Formula & Space group & Case & Functional & Remark & Result \\
\hline
α-quartz silica & - & Cu_i–C_O, spin-polarized, total moment 1 μB at charge state 0 and 0 μB at charge state -1, not the lowest-energy structure but a metastable one at charge state -1 & r²SCAN & such energies were too low in their lab check & vertical emission energy if radiative (electron capture at charge 0) 0.89 eV; vertical photoionization energy (electron release from charge -1) 2.88 eV; vertical emission energy if radiative (hole capture at charge -1) 3.73 eV; vertical photoionization energy (hole release from charge 0) 5.72 eV \\
CuInP2S6-type monolayer of CuScP2Se6 & - & in a form with the mobile ion in the middle plane, moved towards the other metal, on the polar form's lattice & r²SCAN & not checked against measurements & energy relative to the polar form 2.79 meV per 10-atom cell \\
amorphous In-Ga-Zn oxide (In:Ga:Zn = 2:1:3) & - & Zn atom (bonded to 4 O; 2.48 Å from the defect) at interstitial H (charge -1; as a hydroxyl; nearest metals Zn at 2.3 Å, Zn at 2.3 Å, Zn at 2.5 Å, Zn at 2.6 Å and Zn at 2.8 Å) & HSE06 on r²SCAN geometries & such values missed their lab check; a learned potential made the glass; metals trap two of the electrons, and in HSE06 such forms are almost never as stable as charge +1; includes a lasting rearrangement of the glass; the sign means little, as η is near 1 & quadrupole coupling C_Q of ⁶⁷Zn 17.7 MHz \\
fluorinated bixbyite Y2O3(111), with 3.1 bridging F per nm² & - & recoil ejection of O from the surface, kick along the outward normal to the O atom, which has 4 O-Y bonds to the surface and lies 1.78 Å below the highest atom, 1.94 nm² cell at 0 K, one trajectory after a recoil of 12.23 eV & r²SCAN molecular dynamics & - & greatest force pulling the O back 4.51 eV/Å; rise of the O at the greatest force 1.88 Å; angle of its flight from the normal (as the O comes clear) 23 degrees; kinetic energy of its lateral motion (as the O comes clear) 0.29 eV; kinetic energy of the slab (as the O comes clear) 0.85 eV; largest displacement in the slab (as the O comes clear) 0.32 Å \\
carbon & Fd-3m, cubic & H_i–Al_C, total magnetization (μB): 0 for q = 0, 1 for q = -1 & HSE06 & the pair isn't bound at some charges; such values missed their lab check & relaxation energy (charge 0, from the geometry of charge -1) 1.85 eV \\
bare Ge(100), with buckled dimers (p(2×2)) & - & C atom (bonded to O, and to Ge of the surface) of intact adsorbed CO, coverage 0.78 per nm² & r²SCAN on r²SCAN+rVV10 geometries & less sure, as electrons probably drifted into a level that the hole pulls down & Bader charge of C (with the core hole, counting its charge) 0.26 e; adsorbate's gain of Bader electrons with the core hole (which overstates the charge transfer) 1.02 \\
amorphous gallium zinc oxide with an atomic Ga:Zn ratio of 5:1 & - & Ga atom (neighbours O at 1.79, 1.84, 1.86 and 1.90 Å; nearest metal Ga at 3.00 Å; 4.54 Å from the defect) at an O vacancy holding one H (charge 0; as H on metal; the missing O was bonded to 2 Ga and 1 Zn; nearest metals Ga at 1.6 Å, Ga at 1.9 Å, Zn at 2.3 Å, Ga at 3.0 Å and Ga at 3.3 Å) & HSE06 on r²SCAN geometries & not checked against measurements; a learned potential made the glass; this method's Ga and In couplings were 30 to 70% too small in two measured radicals; the isotropic part lacks core polarization; this form is never the stable one in HSE06 & isotropic ⁶⁹Ga hyperfine coupling 71.3 MHz; principal ⁶⁹Ga hyperfine value (smallest in size) 68.4 MHz; principal ⁶⁹Ga hyperfine value (middle in size) 68.6 MHz; principal ⁶⁹Ga hyperfine value (largest in size) 76.9 MHz \\
S/InAs(110) (single adatom, bare surface) & - & - & transition-state theory on r²SCAN+rVV10 & this method missed its lab check on barriers & rate per path of hopping in the second easiest direction (25 °C) 2.7e-08 s⁻¹; rate per path of hopping in the second easiest direction (100 °C) 0.00033 s⁻¹; rate per path of hopping in the second easiest direction (250 °C) 15 s⁻¹; rate per path of hopping in the second easiest direction (400 °C) 5900 s⁻¹ \\
SiI2OCH3 on the Si-terminated (10-12) surface of NbSi2 precovered with 11.7 O/nm² & - & lateral cell area: 1.53 nm² & r²SCAN+rVV10//rev-vdW-DF2 & the same calculation in rev-vdW-DF2 missed its lab check on clean surfaces; the surface itself rearranges; the layer rearranges into a lower form than its reference; may include a further rebuilding of the surface & formation energy (against CH4(g), H2O(g), SiH4(g), HI(g) and H2(g)) -3.17 eV \\
amorphous indium zinc oxide with an atomic In:Zn ratio of 5:1 & - & In atom (bonded to 5 O; 2.64 Å from the defect) at interstitial H (charge +1; as a hydroxyl; nearest metals In at 2.6 Å, In at 2.6 Å, In at 2.6 Å, In at 2.8 Å and Zn at 2.8 Å) & r²SCAN & such values missed their lab check, which had only other elements; a learned potential made the glass; includes a lasting rearrangement of the glass & quadrupole coupling C_Q of ¹¹⁵In -177 MHz; field-gradient asymmetry η 0.70 \\
the reaction HCOOH* → HCO* + OH* on Ru(0001) precovered with 1.3 dmpd per nm² & - & 1.59 nm² cell, dmpd: 2,4-dimethylpentadienyl & harmonic transition-state theory on RPBE//rev-vdW-DF2 & - & log10 of the forward rate constant in s⁻¹ (200 °C) 6.1; log10 of the forward rate constant in s⁻¹ (300 °C) 7.2; log10 of the forward rate constant in s⁻¹ (400 °C) 7.9 \\
4H-silicon carbide & - & V_Si–Sc_Si, one Si(h) and one Si(k) site, total magnetic moment 2 μB in charge state -1 and 3 μB in charge state -2, metastable configuration for charge -1 & HISS & the same atoms are lower as another defect; may be a broken-symmetry spin state; the spin is unsure; the pair isn't bound at some charges; such values missed their lab check & emission width at 0 K (electron capture at charge -1) 0.33 eV; emission width at 0 K (hole capture at charge -2) 0.34 eV \\
amorphous indium zinc oxide with an atomic In:Zn ratio of 1:3 & - & O atom (bonded to 1 In and 3 Zn; 3.88 Å from the defect) at interstitial H (charge -1; as H on metal; nearest metals Zn at 1.6 Å, In at 1.9 Å, Zn at 2.4 Å, Zn at 3.1 Å and Zn at 3.4 Å) & LAK on r²SCAN geometries & such values missed their lab check; a learned potential made the glass; usually not the lowest form at this charge & quadrupole coupling C_Q of ¹⁷O -2.44 MHz \\
isolated Sc atom on defective free-standing ML 1T-TiS2 (one V_S, upper S sublayer) & - & adatom binding site reached from the lower side & r²SCAN+rVV10 & this method missed its lab check & height above the sheet's mid-plane -2.50 Å \\
Cu(110) surface, no adsorbates or surface termination groups & - & reaction H2 → H* + H* (dissociative adsorption), lateral cell area of 1.08 nm² & rev-vdW-DF2//r²SCAN+rVV10 & not checked against measurements & adsorption energy before reaction (negative if bound) -0.02 eV; reaction energy (from the separated reactants to the product) -0.31 eV \\
the first transition state in the aqueous cleavage of the Si-Si bond of Si(SiH3)(OH)2-SiH3 (a cluster model of silicon) by HF2⁻ & - & 2 further explicit waters, etchant at 1 mol/L, associative path; at this point: Si-F forms and 2 H transfers & B3LYP-D4/C-PCM & - & Si-Si distance (bond to the leaving group) 2.340 Å; magnitude of the imaginary frequency 52 cm-1; Si-F distance (forming bond) 2.446 Å; angle between the forming bond and the bond to the leaving group 72 degrees \\
GaN(0001) with co-adsorbed H on surrounding sites & - & reaction H2O(g) + Cl* → OH* + HCl(g) (exchange with a surface group; the molecule's H atom bonds to the surface group's Cl atom, and the rest of the molecule stays on the surface) at a surface Ga atom, H coverage of 3/4 monolayer, adjacent Ga-H group, surface supercell of 1.05 nm² & rev-vdW-DF2//r²SCAN+rVV10 & not checked against measurements; no saddle was found & activation barrier (from the adsorbed state) 2.23 eV \\
amorphous 2:1:2 indium-gallium-zinc oxide & - & Zn atom (bonded to 5 O at 1.98 to 2.20 Å), sample 5, generated by quenching, no defect introduced & r²SCAN & such values missed their lab check; a learned potential made the glass & quadrupole coupling C_Q of ⁶⁷Zn 19.2 MHz; field-gradient asymmetry η 0.66 \\
gaseous PFBr & - & name: bromofluorophosphorus & G0W0@ωB97X-D3(BJ)//ωB97X-D3(BJ) & not checked against measurements & binding energy of occupied level 13 (counted from the highest, with levels of like energy grouped) 20.8 eV; binding energy of occupied level 14 (counted from the highest, with levels of like energy grouped) 25.2 eV; binding energy of occupied level 15 (counted from the highest, with levels of like energy grouped) 38.3 eV \\
gaseous YCp2H⁺ & - & doublet, rearranged, cation of: bis(cyclopentadienyl)hydridoyttrium & ωB97X-D3(BJ) & - & zero-point energy 4.853 eV \\
bare α-Al2O3(0001) & - & surface Al atom (bonded to 3 O, and to S of the adsorbate; 0.5 Å above the adsorbate-free surface's top heavy atom) beside intact adsorbed COS, coverage 0.73 per nm² & HSE06 ΔSCF on r²SCAN+rVV10 geometries & its lab check passed, but had no case like this & core-level Al 2p3/2 binding-energy shift (relative to the substrate's own line) 0.55 eV \\
MFM capacitor at V = 0 (film: Pca21 Hf0.5Zr0.5O2 (001), both electrodes: TiC (111) with Ti termination) & - & tFE = 8 cation layers, ordered cations, B1-TiC strained to the FE lattice, abrupt monodomain model, P vs. cubic fluorite & PBEsol on r²SCAN+rVV10 geometries & the same calculation in r2SCAN+rVV10 missed its lab check; includes any change in the interface's bonding & change in the electron barrier on polarization switching (pointing away from the electrode minus toward it) 0.42 eV \\
gas-phase abstraction Sc(Me-amd)Cp2 + OH → Sc(CH3NC(CH2)NCH3)Cp2 + H2O & - & Me-amd: N,N'-dimethylacetamidinate & transition-state theory with Eckart tunneling on PW6B95-D3(BJ)//ωB97X-D3(BJ) & not checked against measurements & log10 of the rate constant in cm³ molecule⁻¹ s⁻¹ (100 °C, high-pressure limit) -12.6; log10 of the rate constant in cm³ molecule⁻¹ s⁻¹ (200 °C, high-pressure limit) -12.8; log10 of the rate constant in cm³ molecule⁻¹ s⁻¹ (300 °C, high-pressure limit) -12.9; log10 of the rate constant in cm³ molecule⁻¹ s⁻¹ (400 °C, high-pressure limit) -13.0 \\
amorphous gallium zinc oxide with an atomic Ga:Zn ratio of 1:5 & - & O atom (neighbours Ga at 1.91 Å (which has 5 O), Zn at 1.93 Å (4 O), Zn at 2.05 Å (4 O), Zn at 2.08 Å (4 O); 2.76 Å from the defect) at interstitial H (charge -1; as H on metal; nearest metals Zn at 1.6 Å, Ga at 2.6 Å, Zn at 2.7 Å, Zn at 3.0 Å and Ga at 3.0 Å) & HSE06 ΔSCF on r²SCAN geometries & not checked against measurements; a learned potential made the glass; usually not the lowest form at this charge; includes a lasting rearrangement of the glass; without the cell's charged background, about 0.2 eV higher per unit of positive charge & core-level O 1s binding-energy shift (relative to its element's mean in the defect-free film) 0.18 eV \\
GaAlSb2 & P-4m2, tetragonal & Hf_Ga center, ordered alloy, at the chemical-potential limit that minimizes the defect formation energy, μ_Hf = -1.19 eV and μ_Ga = -0.2 eV referenced to the elements & r²SCAN+rVV10 with HSE06 band edges & not checked against measurements & formation energy with Fermi level at valence band top (charge +1) 1.73 eV; formation energy with Fermi level at valence band top (charge 0) 2.56 eV; formation energy with Fermi level at valence band top (charge -1) 3.97 eV; formation energy with Fermi level at valence band top (charge -2) 5.38 eV; formation energy with Fermi level in mid gap 2.28 eV \\
CuAu-ordered GaAlAs2 & - & Sr_Al center, ordered compound, μi set to the pure elements & rev-vdW-DF2 with HSE06 band edges & not converged with the cell's size; not checked against measurements & formation energy with Fermi level in mid gap 1.37 eV; most stable charge with Fermi level in mid gap -1 e \\
Al(CH2CHCH2)I2 adsorbate on NiAl(100), Al-terminated & - & - & rev-vdW-DF2 & this method missed its lab check & adsorption energy (negative if bound) -3.76 eV; formation energy (against Al(s), CH4(g), HI(g) and H2(g)) -2.30 eV \\
amorphous indium gallium oxide with an atomic In:Ga ratio of 1:1 & - & Ga atom (neighbours O at 1.86, 1.89, 1.97 and 2.16 Å; H at 1.65 Å; nearest metal In at 2.90 Å; 1.65 Å from the defect) at an O vacancy holding two H (charge 0; as two H on metals; the missing O was bonded to 2 In and 2 Ga; nearest metals Ga at 2.2 Å, Ga at 2.2 Å, In at 2.3 Å, In at 2.8 Å and In at 3.4 Å) & LAK ΔSCF on r²SCAN geometries & not checked against measurements; a learned potential made the glass & core-level Ga 2p binding-energy shift (relative to its element's mean in the defect-free film) -0.29 eV \\
MoN & Pnma & O migration by the interstitial mechanism, at rest O takes a site of N and pushes that atom out & r²SCAN & not checked against measurements; the lowest interstitial has a host atom off its site, which may take a high barrier to reach; in the undisturbed crystal it would dissolve less, bind to vacancies much more strongly and perhaps move faster; the small cell strains the saddle, raising its energy; one hop wasn't confirmed by a DFT saddle, so a barrier may be higher; a lower path may have been missed; reaching this path from the most stable site may cost more & migration barrier for diffusion in three dimensions (without zero-point energy) 3.18 eV; migration barrier for diffusion in three dimensions (with zero-point energy) 3.21 eV \\
Co substituting for Mo at the tetragonal MoSi2(110)/Ti-terminated TiN(111) coincidence interface & - & 1 solute per 0.71 nm², 4:9 surface unit cell match, twist angle 0.1°, TiN strain 0.9% and 0.6% & RPBE & the same calculation in r2SCAN missed its lab check; an idealized interface, with no sites tried inside the TiN; the conductor would break within itself first & Rice-Wang change in the work of separation per solute atom (negative if embrittling) (solute on the TiN fracture surface) 2.07 eV \\
m-hafnium oxide & - & Nb_Hf–Ba_Hf, charge -2, spin 1/2, about C1 symmetry, nucleus: O with 1 Nb at 1.92 Å, 1 Hf at 1.98 Å and 1 Ba at 2.37 Å, 1.92 Å from the atom with the most spin & r²SCAN on HSE06 geometries & - & quadrupole coupling eQVzz/h of ¹⁷O 2.75 MHz; net spin on the atom (in its Voronoi cell) 0.004 electrons \\
ZrO2 in the tetragonal P42/nmc phase with 12.5% lanthanum and 6.25% tungsten substitution on the cation sublattice & - & zero stress, one Zr26La4W2O64 special quasirandom structure (SQS) & LDA & the same calculation in r2SCAN+rVV10 missed its lab check; the tetragonal cell is distorted, and is tetragonal only on average; the cell is held, and may deform if free; functionals disagree widely & mean static permittivity (at fixed strain) 35.2; lowest principal static permittivity (at fixed strain) 28.0; middle principal static permittivity (at fixed strain) 36.5; highest principal static permittivity (at fixed strain) 41.1 \\